With RPBE//rev-vdW-DF2, we obtain for the reaction Al(C2H5)(hfac)* → Al(hfac)* + C2H5* on Al/Cu-terminated θ-CuAl2(101) (hfac: hexafluoroacetylacetonate) a forward barrier Ea,fwd, referenced to the adsorbed reactant of 0.83 eV. With RPBE//rev-vdW-DF2, we obtain for the reaction AlH(CH3)2* → Al(CH3)2* + H* on Al-terminated RuAl(100) precovered with 6.5 CH3 per nm² (1.07 nm² cell) (remark: the barrier may be too high, as the path starts above the reactants' lowest state; the layer rearranges into a higher form than its reference, and a lower one may exist; the reactant is unbound in this method, so this means little) a forward barrier Ea,fwd, referenced to the adsorbed reactant of 1.58 eV.